First-principles data

1. amorphous Ga-Zn oxide (Ga:Zn = 1:2), Zn atom (bonded to 4 O; 3.74 Å from the defect) at an O vacancy (charge +2; the missing O was bonded to 3 Zn; nearest metals Zn at 1.8 Å, Zn at 1.9 Å, Ga at 3.0 Å, Ga at 3.1 Å and Ga at 3.2 Å): LAK on r2SCAN geometries (remark: such values missed their lab check; a learned potential made the glass; includes a lasting rearrangement of the glass) quadrupole coupling C_Q of ⁶⁷Zn 37.7 MHz